DFT results

CuPt-ordered In<sub>2</sub>AsSb (R3m, rhombohedral), (10-10)-plane biaxial strain: -0.5%
functional: CHGNet 0.3.0 (machine-learned potential)
E(ε) − E(0): 0.047 meV/atom
mean in-plane stress σ<sub>∥</sub> (positive = tensile): -0.047 GPa

NiPdPtCo (Pm, monoclinic), (001)-plane biaxial strain: -1%
functional: PET-OMat-S (machine-learned potential)
E(ε) − E(0): 2.044 meV/atom
mean in-plane stress σ<sub>∥</sub> (positive = tensile): -2.515 GPa

monoclinic NaOH, biaxially strained by +2.25% in the (010) plane, cell otherwise fixed
functional: CHGNet 0.3.0 (machine-learned potential)
remark: doubtful
E(ε) − E(0): 1.529 meV/atom
mean in-plane stress σ<sub>∥</sub> (positive = tensile): 0.900 GPa

Ti<sub>2</sub>Te<sub>3</sub> (P-31c, trigonal), -0.8% uniaxial deformation along [0001]
functional: PET-OMat-S (machine-learned potential)
E(ε) − E(0): 0.275 meV/atom
σ (uniaxial, tension positive): -0.414 GPa

HfZr3O8 (P-4m2), +1.5% biaxial strain in the (100) plane
functional: GGA-PBE
E(ε) − E(0): 3.360 meV/atom
mean in-plane stress σ<sub>∥</sub> (positive = tensile): 3.302 GPa

NbNaS<sub>2</sub> (P6<sub>3</sub>/mmc, hexagonal), (10-10)-plane biaxial strain: -1.2%
functional: PET-MAD-S 1.6 (machine-learned potential)
E(ε) − E(0): 2.584 meV/atom
mean in-plane stress σ<sub>∥</sub> (positive = tensile): -1.974 GPa

In<sub>4</sub>O<sub>4</sub>SSe (Pmmm, orthorhombic), (001)-plane biaxial strain: +1%
functional: GGA-PBEsol
E(ε) − E(0): 1.953 meV/atom
mean in-plane stress σ<sub>∥</sub> (positive = tensile): 1.944 GPa

Ge<sub>5</sub>SiN<sub>8</sub> (I-4, tetragonal), (001)-plane biaxial strain: +2.4%
functional: GGA-PBEsol
E(ε) − E(0): 10.44 meV/atom
mean in-plane stress σ<sub>∥</sub> (positive = tensile): 6.543 GPa

epsilon-FeSi (P213), +1% biaxial strain in the (111) plane
functional: DFT-LDA
E(ε) − E(0): 3.379 meV/atom
mean in-plane stress σ<sub>∥</sub> (positive = tensile): 5.088 GPa

CrLiPBr (P3m1, trigonal), (0001)-plane biaxial strain: +1.5%
functional: SevenNet-l3i5 (machine-learned potential)
E(ε) − E(0): 2.718 meV/atom
mean in-plane stress σ<sub>∥</sub> (positive = tensile): 1.523 GPa

BiZnF<sub>6</sub> (R-3, rhombohedral), +1.2% uniaxial deformation along [0001]
functional: PET-MAD-S 1.6 (machine-learned potential)
remark: doubtful: it relaxed to a cell whose proportions differ from the given one's by over 8%
E(ε) − E(0): 0.328 meV/atom
σ (uniaxial, tension positive): 0.578 GPa

Ti (P6/mmm, hexagonal), under uniaxial strain of +1% in the [11-20] direction, other dimensions fixed
functional: PET-OMAD-S (machine-learned potential)
E(ε) − E(0): 0.940 meV/atom
σ (uniaxial, tension positive): 1.867 GPa

In<sub>3</sub>P<sub>2</sub>Sb (Imm2, orthorhombic), sheared by +2.25% between the [010] and [100] axes
functional: PET-OMat-S (machine-learned potential)
E(ε) − E(0): 0.846 meV/atom
shear stress component: 0.393 GPa

MgCd2SSe2 (Imm2), -3.6% biaxial strain in the (001) plane
functional: AM05
E(ε) − E(0): 11.21 meV/atom
mean in-plane stress σ<sub>∥</sub> (positive = tensile): -1.859 GPa

GaBP2 (P-4m2), -2% biaxial strain in the (001) plane
functional: GGA-PBEsol
E(ε) − E(0): 8.893 meV/atom
mean in-plane stress σ<sub>∥</sub> (positive = tensile): -4.690 GPa

Al<sub>6</sub>P<sub>5</sub>As (P3m1, trigonal), (0001)-plane biaxial strain: -1%
functional: GFN1-xTB (tight binding)
E(ε) − E(0): 2.049 meV/atom
mean in-plane stress σ<sub>∥</sub> (positive = tensile): -1.573 GPa

Na2PO8Cl (P3), +1.5% uniaxial strain along [0001]
functional: MACE-MPA-0 (machine-learned potential)
E(ε) − E(0): 0.467 meV/atom
σ (uniaxial, tension positive): 0.408 GPa

PtTe2, sheet, +2% biaxial strain in its plane
functional: optB88-vdW
E(ε) − E(0): 9.463 meV/atom
avg. in-plane σ<sub>2D</sub> (tension > 0): 1.561 N/m

AlGaN<sub>2</sub> (P4/mmm, tetragonal), under uniaxial strain of -3% in the [001] direction, other dimensions fixed
functional: GGA-PBE
E(ε) − E(0): 10.58 meV/atom
σ (uniaxial, tension positive): -12.92 GPa

NbTa<sub>3</sub>O<sub>10</sub> (Pm, monoclinic), +1% uniaxial deformation along [001]
functional: GGA-PBE
E(ε) − E(0): 0.927 meV/atom
σ (uniaxial, tension positive): 2.299 GPa

TaTiSi<sub>4</sub> (F222, orthorhombic), +3% uniaxial deformation along [100]
functional: PET-OMat-S (machine-learned potential)
E(ε) − E(0): 11.45 meV/atom
σ (uniaxial, tension positive): 8.128 GPa

CoZnAsBr (R3m), +1.2% biaxial strain in the (0001) plane
functional: PET-MAD-S 1.6 (machine-learned potential)
E(ε) − E(0): 1.570 meV/atom
mean in-plane stress σ<sub>∥</sub> (positive = tensile): 1.001 GPa

rock-salt FeO, (001)-plane biaxial strain: -2%
functional: PET-OMat-S (machine-learned potential)
E(ε) − E(0): 2.564 meV/atom
mean in-plane stress σ<sub>∥</sub> (positive = tensile): -3.264 GPa

Ba2SrTi3O9 (Pmm2), +0.5% uniaxial strain along [100]
functional: r2SCAN meta-GGA
E(ε) − E(0): 0.205 meV/atom
σ (uniaxial, tension positive): 1.193 GPa